With r2SCAN meta-GGA, we obtain for carbon on the silicon site near the interface of nitrided SiO2 on 4H-SiC(11-20) (2.3 Å on the 4H-SiC side of interface 1) (remark: one site in one model; shallow levels aren't counted) a stable net charge throughout the forbidden gap of the 4H polytype of SiC of 0.00 e.